Calculated properties

Calculations on Tl2CdBr2F2 (#139) with r2SCAN + SOC yield a spin-splitting energy ΔE (VB) of 0.00 meV, a linear spin-splitting coefficient for holes of 0.00 eV Å, a spin-splitting energy ΔE (CB) of 0.00 meV and a conduction band spin splitting parameter α_c of 0.00 eV Å.

With r2SCAN + SOC, we obtain for K2Cu2MgCl6 (#12) a spin-splitting energy ΔE (VB) of 0.00 meV, a linear spin-splitting coefficient for holes of 0.00 eV Å, a spin-splitting energy ΔE (CB) of 0.00 meV and a conduction band spin splitting parameter α_c of 0.00 eV Å.

With r2SCAN + SOC, we obtain for Bi3Al5O12 (#230) a spin-splitting energy ΔE (VB) of 0.00 meV, a linear spin-splitting coefficient for holes of 0.00 eV Å, a spin-splitting energy ΔE (CB) of 0.00 meV and a conduction band spin splitting parameter α_c of 0.00 eV Å.

With r2SCAN + SOC, we obtain for C5H6AgClN2O4 (#2) a spin-splitting energy ΔE (VB) of 0.00 meV, a linear spin-splitting coefficient for holes of 0.00 eV Å, a spin-splitting energy ΔE (CB) of 0.00 meV and a conduction band spin splitting parameter α_c of 0.00 eV Å.